DFT results

We ran one-shot HSE06 on r²SCAN+rVV10 orbitals and geometries on a free-standing (001) film of 6 cation layers cut from polar orthorhombic (Pca21) ZrO2 (polar axis c, 1×2 cell, with 2 × (OH⁻ added on the positive face and H⁺ added on the negative face), doped with 2 Lu for Zr and 1 O vacancy per 53 Å² cell, dopants in the outermost cation layer at the polarization's positive face) (remark: the same calculation in r2SCAN+rVV10 missed its lab check; the doped film is only metastable with the dopants in the middle; includes a rearrangement of a face with the dopants in the middle) and found that its segregation energy from the film's middle (negative if favorable) is 0.043 eV per Lu.